Task: estimate the r²SCAN result for an extra Sb atom in amorphous Ru72B28 (relaxed from the largest voids, mean over sites) (remark: not checked against measurements; a learned potential made the glass; other atoms move most in some hops).
Answer: transition-state solution energy for the easiest hop, relative to bulk antimony 3.08 eV

Q: What does RPBE on r2SCAN geometries give for Cu interstitial in a-TiN (relaxed from the largest voids, mean over sites) (remark: the same calculation in r2SCAN missed its lab check; a learned potential made the glass; an estimate, as the glass settled further at some sites; single hops understate the barrier to diffusion)?
A: The transition-state solution energy for the easiest hop, relative to bulk copper is 2.45 eV.

Q: What does RPBE on r2SCAN geometries give for an extra Mo atom in amorphous W2C (relaxed from the largest voids, mean over sites) (remark: the same calculation in r2SCAN missed its lab check; a learned potential made the glass; an estimate, as the glass settled further at some sites; single hops understate the barrier to diffusion)?
A: The transition-state solution energy for the easiest hop, relative to bulk molybdenum is 3.40 eV.

Task: estimate the PBEsol on r2SCAN geometries result for In interstitial in a-W₅₀Si₂₀N₃₀ (relaxed from the largest voids, mean over sites) (remark: the same calculation in r2SCAN missed its lab check; a learned potential made the glass; an estimate, as the glass settled further at some sites; the glass settled further at some sites; other atoms move most in some hops; single hops understate the barrier to diffusion).
Answer: transition-state solution energy for the easiest hop, relative to bulk indium 2.98 eV

Task: estimate the RPBE on r2SCAN geometries result for Ru interstitial in a-Ti₃₇Al₂₇C₃₆ (relaxed from the largest voids, mean over sites) (remark: the same calculation in r2SCAN missed its lab check; a learned potential made the glass; the glass settled further at some sites; single hops understate the barrier to diffusion).
Answer: transition-state solution energy for the easiest hop, relative to bulk ruthenium 0.10 eV

Task: estimate the r²SCAN result for an extra Be atom in amorphous Ta50C25N25 (relaxed from the largest voids, mean over sites) (remark: this method missed its lab check; a learned potential made the glass; the glass settled further at some sites; an estimate, as the glass settled further at some sites; single hops understate the barrier to diffusion).
Answer: transition-state solution energy for the easiest hop, relative to bulk beryllium 1.09 eV

Q: What does RPBE on r2SCAN geometries give for an extra Ga atom in amorphous TiB2 (relaxed from the largest voids, mean over sites) (remark: the same calculation in r2SCAN missed its lab check; a learned potential made the glass; other atoms move most in some hops; the glass settled further at some sites; an estimate, as the glass settled further at some sites; single hops understate the barrier to diffusion)?
A: The transition-state solution energy for the easiest hop, relative to bulk gallium is 2.24 eV.